Calculated properties

- gaseous MoFCl3⁻, quartet, anion of: trichlorofluoromolybdenum: ωB97X-D3(BJ) ∠(Cl–Mo–F)_max 123 deg
- gaseous MoFCl5⁺, doublet, cation of: pentachlorofluoromolybdenum: ωB97X-D3(BJ) ∠(Cl–Mo–F)_max 169 deg